Simulation summary

With PBE, we obtain for Ti in Im-3m a density of electronic states g(E) within roughly 0.2 eV on either side of the Fermi level of 2.306 states/eV per atom and an average band velocity magnitude at EF of 2.973 10⁵ m/s.